Calculated properties

Task: estimate the LAK result for Y4AsBiSb2 [Cmmm] (remark: doubtful: it includes the strain energy of another functional's geometry).
Answer: mixing enthalpy with respect to Cmmm Y4AsSb3 and Cmmm Y4AsBi3 -7.696 meV/atom